Simulation summary

## zinc-blende MgS
r²SCAN results
electronic permittivity: 3.76
ionic permittivity: 2.49
refractive index: 1.94
birefringence: 0.000
reflectance below the gap: 0.102
electronic polarisability: 5.19 Å³ per formula unit
lab value: MgS (Fm-3m): refractive index 2.268 (at 589 nm, 298 K); MgS (rock-salt, Fm-3m): electronic permittivity 5.11